1. bare Mo(110) as against amorphous SiO<sub>2</sub> with 4.1 × 10¹⁴ OH/cm², initial uptake of MoCl5 after the inhibitor (dimethylamino)trimethylsilane (100 Pa; a full layer wherever it stays), precursor at 10 Pa: transition-state theory on rev-vdW-DF2//r²SCAN+rVV10 (no better than guessing on published processes) (remark: this method missed its lab check on sticking probabilities; first steps on ideal surfaces, not a film's selectivity; one patch of a glass that a learned potential made; the slab has a lower form; this approach missed its lab check on selectivity; uptake on Mo(110) may be too high) log10 of the relative uptake rate on Mo(110) versus SiO<sub>2</sub> at 250 °C 17.3